formula	system	method	mean distance from Al to 4 O neighbours (for the defect's Al) [Å]
alpha-quartz silicon(IV) oxide	(Al_Si–Li_i) defect complex, defect charge 0, C2 point symmetry	HSE06 at r2SCAN's lattice	1.734